Compound & Case & Functional & Remark & Result \\
\hline
In-site-doped In$_2$O$_3$ (Ia-3) with [As]/([As] + [In]) = 3.12% (9.5×10²⁰ cm⁻³) & periodic supercell, dopant charge state q = 0, site next to 6 O, undoped r2SCAN cell parameters, site point group 1, SOC not included & HSE06 on r2SCAN geometries & not checked against measurements; another form is close in energy, and other methods may prefer it & calculated mean energy of the lowest impurity band in the gap (above the valence band edge) 0.07 eV; calculated bottom of the lowest impurity band in the gap (above the valence band edge) 0.04 eV; calculated top of the lowest impurity band in the gap (above the valence band edge) 0.10 eV; filling of the lowest impurity band in the gap 100 %; share on As of the lowest impurity band in the gap 0.0 %; share on As's neighbors of the lowest impurity band in the gap 27 % \\
MgZnO2 (Pmc21) with Ge on 12.5% of the Zn sites (2.6×10²¹ cm⁻³) & ordered alloy, periodic array of neutral dopants, at the undoped r2SCAN lattice, site symmetry m, no spin-orbit coupling & HSE06 on r2SCAN geometries & not checked against measurements; the host is distorted throughout the cell; another form is close in energy, and other methods may prefer it & calculated mean energy of the lowest impurity band in the gap (above the valence band edge) 0.25 eV; calculated bottom of the lowest impurity band in the gap (above the valence band edge) 0.14 eV; calculated top of the lowest impurity band in the gap (above the valence band edge) 0.31 eV; filling of the lowest impurity band in the gap 100 %; share on Ge of the lowest impurity band in the gap 5 %; share on Ge's neighbors of the lowest impurity band in the gap 25 % \\
Ia-3 In$_2$O$_3$ containing 1.9×10²¹ I atoms/cm³ in place of 4.17% of the O atoms & periodic charge-neutral doping, pristine r2SCAN lattice constants, SOC not included & LAK on r2SCAN geometries & not checked against measurements & calculated mean energy of the lowest impurity band in the gap (above the valence band edge) 0.20 eV; calculated bottom of the lowest impurity band in the gap (above the valence band edge) 0.12 eV; calculated top of the lowest impurity band in the gap (above the valence band edge) 0.29 eV; filling of the lowest impurity band in the gap 100 %; share on I of the lowest impurity band in the gap 22 %; share on I's neighbors of the lowest impurity band in the gap 5 % \\
MgZnO$_2$ (Pmc2₁) with 12.5% Sn substitution for Zn (2.6×10²¹ cm⁻³) & ordered alloy, neutral dopants in a periodic supercell, undoped r2SCAN lattice parameters, without SOC & TASK on r2SCAN geometries & not checked against measurements; the host is distorted throughout the cell & calculated mean energy of the lowest impurity band in the gap (above the valence band edge) 0.09 eV; calculated bottom of the lowest impurity band in the gap (above the valence band edge) -0.02 eV; calculated top of the lowest impurity band in the gap (above the valence band edge) 0.15 eV; filling of the lowest impurity band in the gap 100 %; share on Sn of the lowest impurity band in the gap 7 %; share on Sn's neighbors of the lowest impurity band in the gap 20 % \\
2H-WS$_2$ (space group P63/mmc) with Ru replacing 4.17% of the W atoms (7.7×10²⁰ cm⁻³) & bulk, supercell with neutral dopants, fixed undoped r2SCAN+rVV10 lattice, Wyckoff site symmetry mm2, spin-orbit coupling omitted & TASK on r2SCAN+rVV10 geometries & not checked against measurements; another form is close in energy, and other methods may prefer it; the valence band edge is ill-defined & calculated mean energy of the lowest impurity band in the gap (above the valence band edge) 0.32 eV; calculated bottom of the lowest impurity band in the gap (above the valence band edge) 0.24 eV; calculated top of the lowest impurity band in the gap (above the valence band edge) 0.38 eV; filling of the lowest impurity band in the gap 100 %; share on Ru of the lowest impurity band in the gap 23 %; share on Ru's neighbors of the lowest impurity band in the gap 13 % \\